First-principles data

According to r2SCAN+rVV10 on rev-vdW-DF2 geometries, an ordered monolayer of the carboxylic acid C8H8O2 (R-COOH → RCOO* + ½ H2, R = benzyl) on (100) face of bare copper (grafting density 4.51 molecules/nm², 2 per simulation cell) (remark: not checked against measurements) has a reaction energy per molecule (from the uncoated surface and the gas, negative if favourable) of -1.64 eV and a work function of the uncoated surface of 4.65 eV.

According to optB88-vdW on rev-vdW-DF2 geometries, an ordered monolayer of the carboxylic acid C7H6O2 (R-COOH → RCOO* + ½ H2, R = phenyl) on clean RuAl(110) surface (grafting density 3.19 molecules/nm², 2 per simulation cell) (remark: not checked against measurements; r2SCAN+rVV10's magnetism here may be an artefact; a carboxylate has bent over, and binds through its carbon too; a ring has leant over, and binds through its carbons) has a reaction energy per molecule (from the uncoated surface and the gas, negative if favourable) of -1.83 eV.

According to r2SCAN+rVV10 on rev-vdW-DF2 geometries, an ordered monolayer of the amine C10H6F17N (R-NH2 → RNH2*, R = 1H,1H,2H,2H-perfluorodecyl) on (111) face of bare silver (grafting density 2.32 molecules/nm², 1 per simulation cell) (remark: not checked against measurements) has a reaction energy per molecule (from the uncoated surface and the gas, negative if favourable) of -1.54 eV and a work function of the uncoated surface of 4.52 eV.

According to rev-vdW-DF2, an ordered monolayer of the amine C6H7N (R-NH2 → RNH2*, R = phenyl) on bare tetragonal SrTiO3(001), SrO-ended (grafting density 3.3 molecules/nm², 1 per simulation cell) (remark: not checked against measurements) has a reaction energy per molecule (from the uncoated surface and the gas, negative if favourable) of -1.08 eV and a reaction energy per area (from the uncoated surface and the gas, negative if favourable) of -3.6 eV/nm².

At the rev-vdW-DF2 level, an ordered monolayer of the carboxylic acid C9H18O2 (R-COOH → RCOO* + H*, R = octyl, H* on a surface anion) on bare TiO2(110) in the rutile structure (grafting density 5.23 molecules/nm², 2 per simulation cell) (remark: not checked against measurements; sensitive to the slab's thickness; not every molecule is bonded to the surface; protons moved, so the layer isn't quite the equation's product) shows a reaction energy per molecule (from the uncoated surface and the gas, negative if favourable) of -1.93 eV and a reaction energy per area (from the uncoated surface and the gas, negative if favourable) of -10.1 eV/nm².

At the optB88-vdW on rev-vdW-DF2 geometries level, an ordered monolayer of the sulfonic acid C12H26O3S (R-SO3H → RSO3* + ½ H2, R = dodecyl) on (111) face of bare aluminum (grafting density 4.15 molecules/nm², 2 per simulation cell) (remark: not checked against measurements; a thicker slab binds a little more weakly) shows a reaction energy per molecule (from the uncoated surface and the gas, negative if favourable) of -3.61 eV.

At the rev-vdW-DF2 level, an ordered monolayer of the sulfonic acid C12H26O3S (R-SO3H → RSO3* + H*, R = dodecyl, H* on a surface anion) on clean GaN(10-10) surface (grafting density 4.06 molecules/nm², 2 per simulation cell) (remark: not checked against measurements) shows a reaction energy per molecule (from the uncoated surface and the gas, negative if favourable) of -4.35 eV and a reaction energy per area (from the uncoated surface and the gas, negative if favourable) of -17.6 eV/nm².

According to optB88-vdW on rev-vdW-DF2 geometries, an ordered monolayer of the amine C10H6F17N (R-NH2 → RNH2*, R = 1H,1H,2H,2H-perfluorodecyl) on bare rutile SnO2(110) (3.11 molecules per nm², 2 per cell) (remark: not checked against measurements; sensitive to the slab's thickness) has a reaction energy per molecule (from the uncoated surface and the gas, negative if favourable) of -2.95 eV.

According to BEEF-vdW on rev-vdW-DF2 geometries, an ordered monolayer of the silanetriol C6H7F9O3Si (O-H* + R-Si(OH)3 → O-Si(OH)2R* + H2O, R = 1H,1H,2H,2H-perfluorohexyl) on hydroxyl-terminated α-Al2O3(0001) (bridging OH, 15.3 nm⁻²) (grafting density 2.56 molecules/nm², 1 per simulation cell) (remark: not checked against measurements; the silanes aren't cross-linked) has a reaction energy per molecule (from the uncoated surface and the gas, negative if favourable) of -0.43 eV.

According to optB88-vdW on rev-vdW-DF2 geometries, an ordered monolayer of the carboxylic acid C13H10O2 (R-COOH → RCOO* + H*, R = biphenyl-4-yl, H* on a surface anion) on clean monoclinic ZrO2(-111) (grafting density 2.25 molecules/nm², 1 per simulation cell) (remark: not checked against measurements) has a reaction energy per molecule (from the uncoated surface and the gas, negative if favourable) of -3.21 eV.